Simulation summary

Compound & Symmetry & Method & Remark & Magnetic moment per atom [μB/atom] \\
\hline
orthorhombic CrVO4 & - & r²SCAN & not the ground state & 0.50 \\
HfVO4 & I41md & GGA-PBEsol & - & 0.17 \\